Calculated properties

[DFT-r2SCAN] InGaZnO4 (P2/m), Au on Ga's site, Ga and Zn ordered in rows, charge 0 (remark: such values missed their lab check): initial-state O 1s core-level binding-energy shift relative to the perfect crystal, averaged over 2 atoms 2.0 Å from the defect center (3rd highest value among 3 site types at that distance) = 0.38 eV, initial-state O 1s core-level binding energy shift relative to the pristine crystal for an atom 2.0 Å from the defect center (2nd highest value among 3 inequivalent site types at that distance) = 0.75 eV, oxygen 1s initial-state core-level shift (CLS) in binding energy with respect to the pristine crystal, for the one atom with the highest value among 3 inequivalent types 2.0 Å from the center of the defect = 1.08 eV, O 1s binding energy shift relative to defect-free bulk in the initial-state approximation (single atom 2.5 Å from the defect centre) = -0.72 eV, O 1s binding energy shift relative to defect-free bulk in the initial-state approximation (single atom 3.5 Å from the defect centre) = 0.05 eV, O 1s binding energy shift relative to defect-free bulk in the initial-state approximation (single atom 4.2 Å from the defect centre) = -0.30 eV
[DFT-r2SCAN] monoclinic Ga2O3, carbon–fluorine defect pair (C_O–F_O), charge state +1, at the O site coordinated by 3 Ga at 1.84–1.94 Å (remark: such values missed their lab check): O 1s binding energy shift relative to defect-free bulk in the initial-state approximation (single atom 2.2 Å from the defect centre) = 0.25 eV, O 1s binding energy shift relative to defect-free bulk in the initial-state approximation (single atom 2.5 Å from the defect centre) = 0.23 eV, O 1s binding energy shift relative to defect-free bulk in the initial-state approximation (single atom 2.7 Å from the defect centre) = 0.68 eV, O 1s binding energy shift relative to defect-free bulk in the initial-state approximation (single atom 2.9 Å from the defect centre) = 2.43 eV, O 1s binding energy shift relative to defect-free bulk in the initial-state approximation (single atom 3.0 Å from the defect centre) = 0.43 eV, O 1s binding energy shift relative to defect-free bulk in the initial-state approximation (single atom 3.2 Å from the defect centre) = 0.31 eV
[DFT-r2SCAN] B4 ZnO, copper–vacancy defect pair (Cu_Zn–V_O), q = +1 (remark: such values missed their lab check): initial-state ΔEB(O 1s), defective minus perfect crystal, for a single atom 2.4 Å from the defect centre (lower signed value of 2 site types there) = -0.08 eV, mean O 1s BE shift vs. defect-free bulk in the initial-state approximation (2 atoms 2.4 Å from the defect centre, higher-valued of 2 groups at this distance) = 0.33 eV, O 1s binding energy shift relative to defect-free bulk in the initial-state approximation (single atom 3.0 Å from the defect centre) = 0.57 eV, O 1s binding energy shift relative to defect-free bulk in the initial-state approximation (single atom 3.5 Å from the defect centre) = 0.64 eV, initial-state contribution to the O 1s XPS binding-energy shift from the pristine crystal, averaged over 2 atoms 3.9 Å from the defect centre = 0.66 eV, initial-state contribution to the O 1s XPS binding-energy shift from the pristine crystal, averaged over 2 atoms 4.3 Å from the defect centre = 0.67 eV
[DFT-r2SCAN] alpha-Al2O3, vanadium replacing aluminum, q = +2 (remark: such values missed their lab check): initial-state contribution to the O 1s XPS binding-energy shift from the pristine crystal, averaged over 3 atoms 1.8 Å from the defect centre = 2.44 eV, initial-state contribution to the O 1s XPS binding-energy shift from the pristine crystal, averaged over 3 atoms 2.0 Å from the defect centre = 1.48 eV, initial-state contribution to the O 1s XPS binding-energy shift from the pristine crystal, averaged over 3 atoms 3.2 Å from the defect centre = 0.87 eV
[DFT-r2SCAN] monoclinic HfO2 (P21/c), Ti on Hf's site next to a vacancy of O, charge +2, on the O site with 3 Hf at 2.04 to 2.14 Å (remark: such values missed their lab check): O 1s binding energy shift relative to defect-free bulk in the initial-state approximation (single atom 3.0 Å from the defect centre) = 0.63 eV, O 1s binding energy shift relative to defect-free bulk in the initial-state approximation (single atom 3.1 Å from the defect centre) = 0.40 eV, O 1s binding energy shift relative to defect-free bulk in the initial-state approximation (single atom 3.2 Å from the defect centre) = 0.55 eV, initial-state ΔEB(O 1s), defective minus perfect crystal, for a single atom 3.3 Å from the defect centre (lower signed value of 2 site types there) = 0.41 eV, initial-state O 1s core-level binding energy shift relative to the pristine crystal for an atom 3.3 Å from the defect center (higher value of 2 inequivalent site types at that distance) = 0.92 eV, O 1s binding energy shift relative to defect-free bulk in the initial-state approximation (single atom 5.2 Å from the defect centre) = 0.74 eV
[DFT-r2SCAN] HfZrO4 (Pc), aluminum replacing hafnium (Al_Hf), polar orthorhombic phase, alternating Hf/Zr (001) layers, charge state -1 (remark: such values missed their lab check): initial-state contribution to the O 1s XPS binding-energy shift from the pristine crystal, averaged over 2 atoms 1.9 Å from the defect centre = -0.34 eV, O 1s BE shift vs. the defect-free crystal in the initial-state approximation (single atom 2.0 Å from the defect centre, 3rd highest in value of 3 environments at this distance) = -0.47 eV, initial-state O 1s core-level binding energy shift relative to the pristine crystal for an atom 2.0 Å from the defect center (2nd highest value among 3 inequivalent site types at that distance) = -0.39 eV, oxygen 1s initial-state core-level shift (CLS) in binding energy with respect to the pristine crystal, for the one atom with the highest value among 3 inequivalent types 2.0 Å from the center of the defect = -0.31 eV, O 1s binding energy shift relative to defect-free bulk in the initial-state approximation (single atom 2.1 Å from the defect centre) = -0.29 eV, O 1s binding energy shift relative to defect-free bulk in the initial-state approximation (single atom 2.8 Å from the defect centre) = -0.69 eV
[DFT-r2SCAN] α-quartz SiO2 (P3221), interstitial B, charge +1 (remark: such values missed their lab check): oxygen 1s initial-state core-level shift (CLS) in binding energy with respect to the pristine crystal, for the one atom with the highest value among 3 inequivalent types 3.0 Å from the center of the defect = 1.38 eV, initial-state ΔEB(O 1s), defective minus perfect crystal, for a single atom 3.1 Å from the defect centre (lower signed value of 2 site types there) = 0.81 eV, initial-state O 1s core-level binding energy shift relative to the pristine crystal for an atom 3.1 Å from the defect center (higher value of 2 inequivalent site types at that distance) = 1.28 eV, O 1s binding energy shift relative to defect-free bulk in the initial-state approximation (single atom 3.2 Å from the defect centre) = 0.82 eV, initial-state contribution to the O 1s XPS binding-energy shift from the pristine crystal, averaged over 2 atoms 4.7 Å from the defect centre = 1.29 eV
[DFT-r2SCAN] monoclinic ZrO2, carbon–hydrogen defect pair (C_O–H_i), charge state +1, at the O site coordinated by 3 Zr at 2.05–2.16 Å (remark: such values missed their lab check): O 1s binding energy shift relative to defect-free bulk in the initial-state approximation (single atom 3.0 Å from the defect centre) = 0.19 eV, O 1s binding energy shift relative to defect-free bulk in the initial-state approximation (single atom 3.1 Å from the defect centre) = 0.17 eV, O 1s binding energy shift relative to defect-free bulk in the initial-state approximation (single atom 3.6 Å from the defect centre) = 0.21 eV, O 1s binding energy shift relative to defect-free bulk in the initial-state approximation (single atom 4.2 Å from the defect centre) = 0.31 eV, O 1s binding energy shift relative to defect-free bulk in the initial-state approximation (single atom 4.6 Å from the defect centre) = 0.35 eV, O 1s binding energy shift relative to defect-free bulk in the initial-state approximation (single atom 4.8 Å from the defect centre) = 0.30 eV
[DFT-r2SCAN] rutile SnO2 (P42/mnm), Al on Sn's site next to a vacancy of O, charge +1 (remark: such values missed their lab check): O 1s binding energy shift relative to defect-free bulk in the initial-state approximation (single atom 5.1 Å from the defect centre) = 0.55 eV
[DFT-r2SCAN] bixbyite In2O3 (Ia-3), Ga on In's site next to interstitial O, charge 0, on the In site with 6 O at 2.13 to 2.23 Å (remark: such values missed their lab check): O 1s binding energy shift relative to defect-free bulk in the initial-state approximation (single atom 2.9 Å from the defect centre) = 0.18 eV, O 1s binding energy shift relative to defect-free bulk in the initial-state approximation (single atom 3.4 Å from the defect centre) = -0.07 eV, initial-state ΔEB(O 1s), defective minus perfect crystal, for a single atom 3.7 Å from the defect centre (lower signed value of 2 site types there) = -0.08 eV, initial-state O 1s core-level binding energy shift relative to the pristine crystal for an atom 3.7 Å from the defect center (higher value of 2 inequivalent site types at that distance) = 0.00 eV, O 1s binding energy shift relative to defect-free bulk in the initial-state approximation (single atom 5.3 Å from the defect centre) = 0.13 eV